Computed values

Calculations on Ta3Ir (Pm-3n) with a learned potential, on slabs that it relaxed and DFT didn't yield an average surface energy of the equilibrium crystal shape from slabs relaxed with a machine-learned potential rather than DFT of 3.44 J m⁻², a percentage area of the dominant form in the equilibrium habit, from slabs optimised with a machine-learned interatomic potential and not DFT of 37 %, an equilibrium morphology flatness from MLFF-optimised slabs without DFT re-optimisation of 1, an elongation of the equilibrium crystal shape from slabs relaxed with a machine-learned potential rather than DFT of 1 and a sphericity Ψ of the Wulff construction from slabs optimized with a machine-learned interatomic potential and not with DFT of 0.99.